| Compound | Space group | Case | Functional | Remark | Result |
|---|---|---|---|---|---|
| SrBe3O4 | P-62c, #190 | C-on-O substitution, 2d position, fractional coordinates 2/3, 1/3, 0.25 | HSE06 hybrid DFT | further charges may be stable | transition level above valence band (+1/0) 2.20 eV; transition level below conduction band (+1/0) 3.53 eV; transition level above valence band (0/-1) 3.95 eV; transition level below conduction band (0/-1) 1.77 eV; transition level above valence band (-1/-2) 4.96 eV; transition level below conduction band (-1/-2) 0.77 eV |
| CdGa4Sb4Se | R3m | Ga on Cd's site | HSE06 hybrid DFT | - | transition level above valence band (+1/0) 0.80 eV; transition level below conduction band (+1/0) 0.00 eV |
| ordered In0.25Ga0.75N | Cm, #8 | In-site vacancy | r2SCAN with HSE06 band edges | further charges may be stable | transition level above valence band (-1/-2) 1.80 eV; transition level below conduction band (-1/-2) 0.39 eV |
| 4H-SiC | - | Be–N defect pair (Be_Si–N_C) | HSE06 hybrid DFT | - | transition level above valence band (0/-1) 0.49 eV; transition level below conduction band (0/-1) 2.65 eV |